Calculated properties

Compound & Symmetry & Theory & Result \\
\hline
MgScYLa & F$\bar{4}$3m & r2SCAN & interband contribution to ε$_{2}$ at 3 eV 11; interband contribution to ε$_{2}$ at 5 eV 3.8 \\
Al$_{14}$Co$_{3}$Y$_{2}$ & P6$_{3}$/mmc & r2SCAN & interband contribution to ε$_{2}$ at 0.5 eV 75; interband contribution to ε$_{2}$ at 0.75 eV 53; interband contribution to ε$_{2}$ at 1 eV 38; interband contribution to ε$_{2}$ at 1.25 eV 41; interband contribution to ε$_{2}$ at 1.5 eV 37; interband contribution to ε$_{2}$ at 2 eV 29 \\
Ag$_{2}$RuLa$_{3}$ & Immm & r2SCAN & interband contribution to ε$_{2}$ at 0.5 eV 57; interband contribution to ε$_{2}$ at 0.75 eV 31; interband contribution to ε$_{2}$ at 1 eV 29; interband contribution to ε$_{2}$ at 1.25 eV 26; interband contribution to ε$_{2}$ at 1.5 eV 24; interband contribution to ε$_{2}$ at 2 eV 18 \\
Zn$_{2}$ScY$_{2}$ & Immm & r2SCAN & interband contribution to ε$_{2}$ at 0.5 eV 57; interband contribution to ε$_{2}$ at 0.75 eV 39; interband contribution to ε$_{2}$ at 1 eV 28; interband contribution to ε$_{2}$ at 1.25 eV 23; interband contribution to ε$_{2}$ at 1.5 eV 16; interband contribution to ε$_{2}$ at 2 eV 12 \\
CuCa$_{2}$GeSi$_{2}$ & Fmmm & r2SCAN & interband contribution to ε$_{2}$ at 3 eV 13; interband contribution to ε$_{2}$ at 5 eV 7.0 \\
PtY$_{2}$Te & R$\bar{3}$m & r2SCAN+rVV10 & interband contribution to ε$_{2}$ at 0.5 eV 41; interband contribution to ε$_{2}$ at 0.75 eV 26; interband contribution to ε$_{2}$ at 1 eV 14; interband contribution to ε$_{2}$ at 1.25 eV 16; interband contribution to ε$_{2}$ at 1.5 eV 15; interband contribution to ε$_{2}$ at 2 eV 4.0 \\
AuNi$_{2}$Ge$_{4}$ & R$\bar{3}$m & r2SCAN & interband contribution to ε$_{2}$ at 3 eV 19; interband contribution to ε$_{2}$ at 5 eV 8.6 \\
Ga$_{3}$Zn$_{2}$ & C2/m & r2SCAN & interband contribution to ε$_{2}$ at 0.5 eV 136; interband contribution to ε$_{2}$ at 0.75 eV 102; interband contribution to ε$_{2}$ at 1 eV 70; interband contribution to ε$_{2}$ at 1.25 eV 41; interband contribution to ε$_{2}$ at 1.5 eV 31; interband contribution to ε$_{2}$ at 2 eV 24 \\
Sc4RhCu2Zn & R-3m & r2SCAN & interband contribution to ε$_{2}$ at 0.5 eV 99; interband contribution to ε$_{2}$ at 0.75 eV 34; interband contribution to ε$_{2}$ at 1 eV 17; interband contribution to ε$_{2}$ at 1.25 eV 13; interband contribution to ε$_{2}$ at 1.5 eV 10; interband contribution to ε$_{2}$ at 2 eV 9.8 \\
SrRh6SbAs3 & P-6m2 & r2SCAN & interband contribution to ε$_{2}$ at 3 eV 13; interband contribution to ε$_{2}$ at 5 eV 7.1 \\
monoclinic NbTe2 & C2/m & r2SCAN+rVV10 & interband contribution to ε$_{2}$ at 3 eV 11; interband contribution to ε$_{2}$ at 5 eV 9.5 \\
AlZn$_{3}$Hf$_{4}$ & Pmm2 & r2SCAN & interband contribution to ε$_{2}$ at 3 eV 8.9; interband contribution to ε$_{2}$ at 5 eV 11 \\
Al$_{2}$AuCu$_{5}$ & Pbam & r2SCAN & interband contribution to ε$_{2}$ at 0.5 eV 50; interband contribution to ε$_{2}$ at 0.75 eV 12; interband contribution to ε$_{2}$ at 1 eV 5.5; interband contribution to ε$_{2}$ at 1.25 eV 3.3; interband contribution to ε$_{2}$ at 1.5 eV 2.4; interband contribution to ε$_{2}$ at 2 eV 4.5 \\
AgCu$_{2}$Y$_{3}$ & P4/mmm & r2SCAN & interband contribution to ε$_{2}$ at 0.5 eV 57; interband contribution to ε$_{2}$ at 0.75 eV 50; interband contribution to ε$_{2}$ at 1 eV 30; interband contribution to ε$_{2}$ at 1.25 eV 13; interband contribution to ε$_{2}$ at 1.5 eV 7.3; interband contribution to ε$_{2}$ at 2 eV 6.2 \\
Al$_{4}$RhSr & Pmma & r2SCAN & interband contribution to ε$_{2}$ at 3 eV 16; interband contribution to ε$_{2}$ at 5 eV 7.3 \\
Sn$_{2}$Ga$_{2}$Zr$_{5}$ & Cmce & r2SCAN & interband contribution to ε$_{2}$ at 0.5 eV 53; interband contribution to ε$_{2}$ at 0.75 eV 29; interband contribution to ε$_{2}$ at 1 eV 30; interband contribution to ε$_{2}$ at 1.25 eV 26; interband contribution to ε$_{2}$ at 1.5 eV 21; interband contribution to ε$_{2}$ at 2 eV 16 \\